Within ωB97M-V//ωB97X-D3(BJ), the gas-phase dissociative electron attachment e⁻ + Ta(NtBu)(NEt2) → Ta(NEt2)⁻ + NtBu (remark: not checked against measurements) is found to have a thermochemical threshold energy at 0 K of 5.64 eV.
Within PBE0-D3(BJ)/SMD//B3LYP-D4, the aqueous cleavage of the Si-N bond of Si(OH)3-NH2 (a cluster model of silicon nitride) by F⁻ (3 further explicit waters, etchant at 1 mol/L, associative path) (remark: this method missed its lab check; the change with temperature is unreliable; ωB97M-V's Si-N barriers are far below those from measured etch rates) is found to have a log10 of the Eyring rate per bond in s⁻¹ (80 °C, 1 mol/L of etchant) of 5.0.